{"compound": "Bi2Se2Te", "system": "isolated sheet", "method": "SCAN", "CBM depth below vacuum [eV]": 4.95}
{"compound": "Al5PAs4", "space_group": "Imm2", "system": "(100) surface, 4.0 Å film", "method": "RPBE", "CBM depth below vacuum [eV]": 3.38}
{"compound": "CdPbTe2", "space_group": "No. 166", "system": "(11-20) surface plane, 4.4-Å-thick slab", "method": "optB86b-vdW", "CBM depth below vacuum [eV]": 4.00}
{"compound": "Li2BaGeS4", "space_group": "No. 121", "system": "(100) surface plane, 10.0-Å-thick slab", "method": "GGA-PBE", "CBM depth below vacuum [eV]": 3.86}
{"compound": "zinc blende mercury telluride", "system": "(110) surface plane, 9.4-Å-thick slab", "method": "GGA-PBE", "CBM depth below vacuum [eV]": 4.34, "expt.": "HgTe (F-43m): electron affinity 5.5 eV"}
{"compound": "MgI2 (magnesium iodide)", "system": "isolated sheet", "method": "LDA", "CBM depth below vacuum [eV]": 2.80}
{"compound": "BiSb3Se4Te2", "system": "sheet", "method": "LAK", "remark": "doubtful", "CBM depth below vacuum [eV]": 4.81}
{"compound": "GaInSb2", "space_group": "No. 156", "system": "(11-20) surface plane, 4.5-Å-thick slab", "method": "WC", "CBM depth below vacuum [eV]": 3.61}
{"compound": "SnMg2SiN4", "space_group": "No. 82", "system": "(100) surface plane, 4.7-Å-thick slab", "method": "GGA-PBE", "CBM depth below vacuum [eV]": 3.68}
{"compound": "Ge4Si3C", "space_group": "P3m1", "system": "(11-20) surface, 9.5 Å film", "method": "GGA-PBE", "CBM depth below vacuum [eV]": 4.45}
{"compound": "GeSiN2O", "space_group": "No. 4", "system": "(100) surface plane, 9.6-Å-thick slab", "method": "PW91", "CBM depth below vacuum [eV]": 3.91}
{"compound": "ZrHf2Se6", "system": "isolated sheet", "method": "GGA-PBE", "CBM depth below vacuum [eV]": 5.02}
{"compound": "Zn5S3Te2", "space_group": "No. 5", "system": "(100) surface plane, 8.9-Å-thick slab", "method": "r²SCAN", "CBM depth below vacuum [eV]": 3.96}
{"compound": "ZnCd3SSe3", "space_group": "No. 8", "system": "(010) surface plane, 6.2-Å-thick slab", "method": "GGA-PBEsol", "CBM depth below vacuum [eV]": 3.99}
{"compound": "3C-SiC", "space_group": "F-43m", "system": "(110) surface, 4.7 Å film, hydrogen-capped", "method": "RPBE+D3", "CBM depth below vacuum [eV]": 2.39}
{"compound": "KCl (potassium chloride)", "system": "(110) surface slab, ~9 Å thick, outermost K replaced by Rb", "method": "HSE06@PBE", "CBM depth below vacuum [eV]": 1.04}
{"compound": "InN", "space_group": "F-43m", "system": "(110) surface, 5.3 Å film", "method": "r2SCAN+D3(BJ)", "CBM depth below vacuum [eV]": 4.52, "expt.": "InN (P63mc): electron affinity 5.8 eV (approximate value)"}
{"compound": "MgCdSTe", "space_group": "No. 156", "system": "(11-20) surface plane, 4.3-Å-thick slab", "method": "GGA-PBEsol", "CBM depth below vacuum [eV]": 3.44}
{"compound": "SnGe2SeTe2", "space_group": "No. 156", "system": "(11-20) surface plane, 6.3-Å-thick slab", "method": "GGA-PBEsol", "CBM depth below vacuum [eV]": 4.31}
{"compound": "GeO2 (germania)", "space_group": "No. 205", "system": "(001) surface plane, 9.5-Å-thick slab", "method": "HSE06@PBE", "CBM depth below vacuum [eV]": 5.22}
{"compound": "rock-salt BaSe", "space_group": "Fm-3m", "system": "(110) surface, 18.9 Å film", "method": "HSE06@PBE", "CBM depth below vacuum [eV]": 2.03, "expt.": "BaSe (cubic, Fm-3m): electron affinity 0.95 eV (298 K)"}
{"compound": "GaInAsP", "space_group": "No. 156", "system": "(11-20) surface plane, 6.2-Å-thick slab", "method": "GGA-PBE", "CBM depth below vacuum [eV]": 4.30}
{"compound": "HfSiC2", "space_group": "No. 156", "system": "(11-20) surface plane, 5.0-Å-thick slab", "method": "LDA", "CBM depth below vacuum [eV]": 3.50}
{"compound": "B-type yttria", "system": "(100) surface plane, 4.5-Å-thick slab", "method": "GGA-PBE", "CBM depth below vacuum [eV]": 1.33, "expt.": "Y2O3 (Ia-3): electron affinity 1.84 eV"}
{"compound": "Zn2SSe", "space_group": "No. 160", "system": "(11-20) surface plane, 7.8-Å-thick slab", "method": "GGA-PBEsol", "CBM depth below vacuum [eV]": 3.70}
{"compound": "B1 scandium nitride", "system": "(001) surface plane, 4.5-Å-thick slab", "method": "HSE", "CBM depth below vacuum [eV]": 2.37}
{"compound": "BAs (boron arsenide)", "space_group": "No. 194", "system": "isolated sheet, 1-layer-thick film", "method": "LDA", "CBM depth below vacuum [eV]": 4.41}
{"compound": "TiGe2O6", "space_group": "C2", "system": "(001) surface, 11.7 Å film", "method": "GGA-PBE", "CBM depth below vacuum [eV]": 4.82}
{"compound": "H2CrO2", "space_group": "Cmc21", "system": "sheet, 2 layers", "method": "r2SCAN+rVV10", "remark": "not the ground state", "CBM depth below vacuum [eV]": 1.70}
{"compound": "Cd4BeSe2Te3", "space_group": "No. 8", "system": "(010) surface plane, 6.5-Å-thick slab", "method": "r²SCAN", "CBM depth below vacuum [eV]": 3.69}
{"compound": "HgCdS2", "space_group": "No. 29", "system": "(100) surface plane, 7.2-Å-thick slab", "method": "GGA-PBE", "CBM depth below vacuum [eV]": 4.45}
{"compound": "Ca4AsSbO", "space_group": "No. 107", "system": "(100) surface plane, 4.6-Å-thick slab", "method": "GGA-PBEsol", "CBM depth below vacuum [eV]": 1.71}